Calculations on 1H-MoS2 monolayer (free-standing) with two nearest-possible S vacancies on opposite faces, plus one H atom with RPBE-D3(0) on r²SCAN+rVV10 geometries (remark: r2SCAN+rVV10 missed the one such barrier measured; only between two bound sites, not for getting free; leaving the opening costs more; partly strain, at r2SCAN+rVV10's lattice constant) yield a penetration barrier through the sheet from the landing site of 0.37 eV.
With r²SCAN+rVV10, we obtain for an isolated slab with 8 metal-atom layers built from bulk P42/nmc Hf0.5Zr0.5O2 in the (112) orientation (indices based on a 3.6 × 3.6 × 5.2 Å unit cell, layered Hf/Zr ordering, 5 adsorbed H2O per face, 37 Å² surface cell) (remark: not checked against measurements; it may have no barrier to the lower form; some molecules are loosely bound and turn easily; sensitive to the arrangement of H; only metastable; the k-mesh can miss a band edge) an electron affinity (E_vac − bulk E_C), higher-E_vac face of 1.63 eV and an E_ea relative to the bulk conduction-band edge (face with the lower vacuum energy) of 1.17 eV.
With r²SCAN with HSE06 band edges, we obtain for the point defect Na_Ge in zinc-blende GeSi (growth conditions chosen to minimise the dopant's formation energy, chemical potentials of -0.42 eV (Na) and 0 eV (Ge) referenced to the elements) (remark: not checked against measurements) a formation energy in the +1 charge state with the Fermi level at the valence band maximum of 4.13 eV, a formation energy in the 0 charge state with the Fermi level at the valence band maximum of 4.40 eV, a formation energy in the -2 charge state with the Fermi level at the valence band maximum of 5.76 eV, a formation energy in the -3 charge state with the Fermi level at the valence band maximum of 6.97 eV and an E_form (E_F at midgap) of 4.40 eV.
Calculations on the band of the Si-O stretch of OH bonded to Si (mixed with the bend of OH bonded to Si; motion of the slab's own bonds; 6 modes per cell) at the reacting site before the step O-H* + SiMe3(OMe) → O-SiMe2(OMe)* + CH4 on α-cristobalite SiO2(101) with 4.9 single silanols per nm² (1.6 nm² cell) with rev-vdW-DF2 yield a mean internuclear distance r of the bonds taking part in the stretch of 1.645 Å.
With transition-state theory on RPBE with r²SCAN+rVV10's prefactor, we obtain for a bismuth adatom on osmium (0001) (remark: the same calculation in r2SCAN+rVV10 missed its lab check on barriers) a Γ_hop per path in the easiest direction at 25 °C of 6.3e+09 s⁻¹ and a Γ_hop per path in the easiest direction at 100 °C of 1.8e+10 s⁻¹.
Calculations on Hf on Y's site next to N on O's site in cubic Y2O3 (space group Ia-3) (charge 0, on the Y site with 6 O at 2.25 to 2.33 Å, atom: Hf with 1 N at 2.03 Å and 5 O at 2.12 to 2.24 Å, part of the defect) with HSE06 ΔSCF on r²SCAN geometries (remark: such values missed their lab check, which had only other elements; the frozen core may make Hf's shifts 10 to 20% too large) yield a Hf 4f core-level shift with respect to Hf_Y in the +1 charge state of -1.00 eV.
Calculations on an O vacancy near the Al2O3/In-terminated InAs(001) interface (in InAs, 0.2 Å from Al2O3/InAs interface 2, lower cation-terminated InAs(001) face, site coordinated by 1 Al and 2 In) with TASK (remark: one site in one model; shallow levels aren't counted; includes a wider rearrangement of the stack) yield a defect charge q stable over the whole InAs bandgap of 2 e.
Calculations on an In atom (neighbours O at 2.07, 2.08, 2.10, 2.20 and 2.26 Å; nearest metal Zn at 2.91 Å; 4.96 Å from the defect) at an O vacancy holding one H (charge 0; as H on metal; the missing O was bonded to 1 In and 3 Zn; nearest metals Zn at 1.9 Å, Zn at 2.1 Å, Zn at 2.3 Å, In at 2.5 Å and Ga at 3.7 Å) in amorphous InGaZnO4 (cooled at 270 K/ps) with HSE06 on r²SCAN geometries (remark: a learned potential made the glass; the structure isn't a minimum in HSE06; this form is never the stable one in HSE06) yield a s-orbital spin population in the atom's PAW sphere of 0.004 electrons, a p spin population ρ_p inside the atom's PAW sphere of 0.005 electrons and a d contribution to the atomic spin moment inside the PAW sphere of 0.002 electrons.